Calculated properties

crystal	symmetry	functional	result
MgAuF5	P-1	r²SCAN	one-dimensional rms displacement of Mg atoms at 298 K 0.099 Å; one-dimensional rms displacement of Au atoms at 298 K 0.095 Å; one-dimensional rms displacement of F atoms at 298 K 0.134 Å
Sc2AlMoO6	R3	r2SCAN+U	one-dimensional rms displacement of Sc atoms at 298 K 0.062 Å; one-dimensional rms displacement of Al atoms at 298 K 0.061 Å; one-dimensional rms displacement of Mo atoms at 298 K 0.053 Å; one-dimensional rms displacement of O atoms at 298 K 0.069 Å
LaFe4Al8	I4/mmm	r²SCAN	one-dimensional rms displacement of La atoms at 298 K 0.068 Å; one-dimensional rms displacement of Fe atoms at 298 K 0.066 Å; one-dimensional rms displacement of Al atoms at 298 K 0.078 Å
Ca5Zr3F22	P2_12_12	r²SCAN	one-dimensional rms displacement of Ca atoms at 298 K 0.091 Å; one-dimensional rms displacement of Zr atoms at 298 K 0.067 Å; one-dimensional rms displacement of F atoms at 298 K 0.107 Å
CsB3O5	P212121	r²SCAN	one-dimensional rms displacement of Cs atoms at 298 K 0.157 Å; one-dimensional rms displacement of B atoms at 298 K 0.106 Å; one-dimensional rms displacement of O atoms at 298 K 0.122 Å
CsDyS2	P63/mmc	r2SCAN+rVV10	one-dimensional rms displacement of Cs atoms at 298 K 0.119 Å; one-dimensional rms displacement of Dy atoms at 298 K 0.086 Å; one-dimensional rms displacement of S atoms at 298 K 0.092 Å
YAlTe2	Pm	r2SCAN+rVV10	one-dimensional rms displacement of Y atoms at 298 K 0.087 Å; one-dimensional rms displacement of Al atoms at 298 K 0.110 Å; one-dimensional rms displacement of Te atoms at 298 K 0.088 Å
PbCl2-type BaBrCl	-	r2SCAN+rVV10	one-dimensional rms displacement of Ba atoms at 298 K 0.151 Å; one-dimensional rms displacement of Br atoms at 298 K 0.151 Å; one-dimensional rms displacement of Cl atoms at 298 K 0.168 Å
Gd2SnI2	P-3m1	r2SCAN+rVV10	one-dimensional rms displacement of Gd atoms at 298 K 0.098 Å; one-dimensional rms displacement of Sn atoms at 298 K 0.093 Å; one-dimensional rms displacement of I atoms at 298 K 0.117 Å
K2B2Se7	C2/c	r2SCAN+rVV10	one-dimensional rms displacement of K atoms at 298 K 0.170 Å; one-dimensional rms displacement of B atoms at 298 K 0.127 Å; one-dimensional rms displacement of Se atoms at 298 K 0.137 Å
stannite-type Cu2MgSnSe4	-	r²SCAN	one-dimensional rms displacement of Cu atoms at 298 K 0.143 Å; one-dimensional rms displacement of Mg atoms at 298 K 0.123 Å; one-dimensional rms displacement of Sn atoms at 298 K 0.104 Å; one-dimensional rms displacement of Se atoms at 298 K 0.110 Å
ZnMnO2	I-42d	r2SCAN+U	one-dimensional rms displacement of Zn atoms at 298 K 0.091 Å; one-dimensional rms displacement of Mn atoms at 298 K 0.095 Å; one-dimensional rms displacement of O atoms at 298 K 0.091 Å